crystal & space group & system & experiment & functional & result \\
\hline
monoclinic CoNi3GeSi3 & Pm & on the lattice of PdNi3GeSi3 & - & r²SCAN & electronic DOS in a window of about ±0.2 eV centered on the Fermi energy 0.296 states/eV per atom \\
orthorhombic PbSnF4 & C2221 & +2% biaxial strain in the (010) plane, other dimensions held & unstrained PbSnF4 (fluorite, Fm-3m): band gap 3.5 eV (quenched to room temperature) & HSE06@PBE & computed band-gap energy 4.22 eV \\
InAlP2 & P-4m2 & -1% uniaxial strain along [001] & - & GGA-PBE & directionally averaged hole effective mass (harmonic mean) 0.246 m_e; ΔE vs. the undeformed cell 0.505 meV atom⁻¹; uniaxial tensile stress (negative in compression) -0.659 GPa \\
tetragonal HfGeSi4P8 & I-4 & - & - & GGA-PBE & electronic DOS in a window of about ±0.4 eV centered on the Fermi energy 0.247 states/eV per atom \\